Calculated properties

* Ca8N [Fm-3m, cubic]: r2SCAN meta-GGA saturation magnetisation μ_0M_s 0.033 T, spin polarization ratio at the Fermi level -2 %
* Ti3Zr3N [Fd-3m, cubic]: r2SCAN meta-GGA saturation magnetisation μ_0M_s 0.27 T, spin polarization ratio at the Fermi level 3 %
* MnAu2(CN)8·8H2O [P-1, triclinic]: r²SCAN+rVV10 saturation magnetisation μ_0M_s 0.11 T
* Cr3W2Ge [R-3m, rhombohedral]: r2SCAN meta-GGA saturation magnetisation μ_0M_s 0.020 T, spin polarization ratio at the Fermi level 8 %
* BaZr2F11 [Ibam]: r2SCAN meta-GGA saturation magnetisation μ_0M_s 0.046 T, spin polarization ratio at the Fermi level -100 %
* InRhBa3 [Pm, monoclinic]: r2SCAN meta-GGA saturation magnetisation μ_0M_s 0.019 T, spin polarization ratio at the Fermi level 8 %
* Pu2AgF8 [P-1, triclinic]: r²SCAN+U saturation magnetisation μ_0M_s 0.73 T, spin polarization ratio at the Fermi level 100 %
* Sn3La5Ca [P63/mcm, hexagonal]: r2SCAN meta-GGA saturation magnetisation μ_0M_s 0.14 T, spin polarization ratio at the Fermi level -24 %
* MgCr4S8 [R3m]: r2SCAN meta-GGA saturation magnetisation μ_0M_s 0.49 T, spin polarization ratio at the Fermi level 98 %
* Pd3Ni3Sc2 [Pmmm, orthorhombic]: r2SCAN meta-GGA saturation magnetisation μ_0M_s 0.10 T, spin polarization ratio at the Fermi level -72 %
* WInNaF6 [P-31c, trigonal]: r²SCAN+U saturation magnetisation μ_0M_s 0.14 T
* Zr3CoAl3Ge2 [P-62m]: r2SCAN meta-GGA saturation magnetisation μ_0M_s 0.12 T, spin polarization ratio at the Fermi level -10 %
* NiAgTe2 [R-3m, rhombohedral]: r2SCAN meta-GGA saturation magnetisation μ_0M_s 0.072 T, spin polarization ratio at the Fermi level 4 %
* Ti3Mn5Ca7SrO24 [Cm, monoclinic]: r²SCAN+U saturation magnetisation μ_0M_s 0.081 T
* InNiSe2 [Cc, monoclinic]: r2SCAN meta-GGA saturation magnetisation μ_0M_s 0.12 T, spin polarization ratio at the Fermi level -98 %
* C15 Mn2U: r2SCAN meta-GGA saturation magnetisation μ_0M_s 0.69 T, spin polarization ratio at the Fermi level -56 %
* MoAg6Br12 [R-3, rhombohedral]: r²SCAN+rVV10 saturation magnetisation μ_0M_s 0.001 T, spin polarization ratio at the Fermi level 61 %
* TiMg2NaF8 [Cmmm, orthorhombic]: r²SCAN+U saturation magnetisation μ_0M_s 0.082 T
* FeCu2Rb3Cl9 [P-3m1, trigonal]: r²SCAN+U saturation magnetisation μ_0M_s 0.13 T, spin polarization ratio at the Fermi level 100 %
* CoFe4 [I4/m, tetragonal]: r2SCAN meta-GGA saturation magnetisation μ_0M_s 2.51 T, spin polarization ratio at the Fermi level -47 %
* SnPuCsI6 [P312, trigonal]: r²SCAN+U saturation magnetisation μ_0M_s 0.12 T
* KLi2NpBr6 [R3]: r²SCAN+U saturation magnetisation μ_0M_s 0.15 T
* Li3Mg2PdO6 [C2/m]: r2SCAN meta-GGA saturation magnetisation μ_0M_s 0.11 T, spin polarization ratio at the Fermi level -96 %
* In11Ba28 [Imm2, orthorhombic]: r2SCAN meta-GGA saturation magnetisation μ_0M_s 0.008 T, spin polarization ratio at the Fermi level 70 %